Simulation summary

| Crystal | Symmetry | Method | Formation energy [eV per atom] |
|---|---|---|---|
| bismuth aluminum ruthenium telluride BiAlRuTe5 | Pmn21, no. 31 | r2SCAN+rVV10 | -0.3 |